With DFT-r2SCAN, we obtain for CaZnOS (space group Pca21) a mean electron effective mass of 0.36 m_e.
Calculations on CH5PO3N2 (space group P-1) with r2SCAN+rVV10 yield a mean electron effective mass of 2.50 m_e.
Calculations on Fr2CaH4 (space group I4/mmm) with DFT-r2SCAN yield a mean electron effective mass of 0.59 m_e.
Calculations on chalcopyrite LiGaTe2 (space group I-42d) with r2SCAN+rVV10 yield a mean electron effective mass of 0.61 m_e.
Calculations on Ba2Si3O8 (space group P2_1/c) with DFT-r2SCAN yield a mean electron effective mass of 0.48 m_e.
With r2SCAN+rVV10, we obtain for C7H7ClN4 (space group P2_1/c) a mean electron effective mass of 7.60 m_e.
With DFT-r2SCAN, we obtain for CuSnIrS4 (space group Imma) a mean electron effective mass of 0.50 m_e.
Calculations on cesium scandium bromide (Cs2ScBr5) (space group I4mm) with r2SCAN+rVV10 yield a mean electron effective mass of 5.20 m_e.
With r2SCAN+rVV10, we obtain for PtSe2Br2 (space group C2/m) a mean electron effective mass of 1.30 m_e.
With r2SCAN+rVV10, we obtain for C15H8Br2O3 (space group P-1) a mean electron effective mass of 22.00 m_e.
With r2SCAN+rVV10, we obtain for Ca2P2S6 (space group R-3) a mean electron effective mass of 0.93 m_e.
Calculations on Pr2H2Br3Cl (space group P3m1) with r2SCAN+rVV10 yield a mean electron effective mass of 2.50 m_e.